Pt2NiCuAl6 (P3m1); GGA-PBEsol; V/N 15.0 Å3/atom
Gd2CoAl4Ge2 (I4/mmm); GGA-PBEsol; magnetization M 1.56 μB/atom
Na2HfI6 (R-3); r²SCAN+D3(BJ); reciprocal of the direction-averaged inverse hole effective mass 0.653 m_e
ordered YSc1.5In1.5N4 (Cmm2), v_Sc^{0} center (site 1 of 2), 32-atom cell; r2SCAN meta-GGA; calculated largest energy gap near the Fermi level 1.707 eV; calculated E_gap (HOMO-LUMO) 0.000 eV
Mg2PtSn (P4/mmm), Cu_Pt center, 1 in 8; MGGAC; near-Fermi-level density of states (DOS, window half-width ≈ 0.4 eV) 0.319 states/eV per atom
Sc3Ru2IrAl3 (P-62m); r2SCAN meta-GGA; formation energy -0.75 eV atom⁻¹
Pt2Pd8Bi (P-1); r2SCAN meta-GGA; lattice parameter a 3.996 Å; lattice constant b 6.208 Å; length of lattice vector c 7.459 Å
SrCaNiZn (R3m), Ca_Zn^{0} center, 28-atom cell, from the pure elements; vdW-DF2 (remark: doubtful: it includes the strain energy of another functional's geometry); E_f 1.67 eV